Simulation summary

When the band of the antisymmetric C-H stretch of CH3 bonded to N (the higher in wavenumber of 2 such; one mode per cell) at the reacting site after the step O-H* + (O)2Hf(NEtMe)2* → (O)3Hf(NEtMe)* + HNEtMe (earlier: Hf(NEtMe)4 binds at O-H and loses NEtMe as HNEtMe, then the grafted group loses NEtMe as HNEtMe to another O-H) on amorphous SiO2 surface carrying 4.1 × 10¹⁴ OH/cm² (1.5 nm² cell) is calculated with DFT (PBEsol) (remark: not checked against measurements; one small patch, and a learned potential made the glass; the product may have lower forms; rough, from few k-points), the integrated IR absorption intensity per cell, summed over both in-plane polarisations is 5.5 km/mol.
When the band of the Si-B stretch of BH2 bonded to two Si (the lower in wavenumber of 2 such; one mode per cell) at the reacting site after the step BH3(g) + H* → BH2* + H2(g) (at a surface Si atom) on H-terminated Si(001)-(2×1) (2.4 nm² cell) is calculated with r2SCAN+rVV10 (remark: not checked against measurements; other bonds also changed, which the equation doesn't show; the product may have lower forms), the infrared band strength per cell for out-of-plane polarisation is 0.9 km/mol.